Simulation summary

DFT (PBE) run on YInH6O6 (P-6) finished: CBM effective mass = 0.38 m0
DFT (PBE) run on Sb2STe2 (P21/m) finished: CBM effective mass = 0.17 m0
r2SCAN meta-GGA run on Ga2AlInS6 (R3) finished: CBM effective mass = 0.14 m0
DFT (PBEsol) run on MgZnSiO4 (Imma) finished: CBM effective mass = 0.34 m0
PBE+D3(BJ) run on SnSSe (P3m1), sheet, 5 layers finished: CBM effective mass = 0.36 m0
rev-vdW-DF2 run on SnZnS2 (R3m), freestanding sheet, layer count 2 finished: CBM effective mass = 0.56 m0
rev-vdW-DF2 run on 1T-HfSe2 (P-3m1), sheet, 2 layers finished: CBM effective mass = 0.31 m0
rVV10 run on Pt4O4SeS3 (P3m1) finished: CBM effective mass = 0.56 m0
r2SCAN meta-GGA run on Sb8S6TeSe5 (Pm) finished: CBM effective mass = 0.28 m0
DFT (PBEsol) run on Zn3Cd5S4Se2Te2 (Cm) (remark: doubtful: the gap is so narrow that the bands may be inverted) finished: CBM effective mass = 0.08 m0
r2SCAN meta-GGA run on Al4PAs2Sb (P3m1) (remark: doubtful) finished: CBM effective mass = 0.34 m0
LAK run on PbHg2SeTe2 (Cm) finished: CBM effective mass = 0.19 m0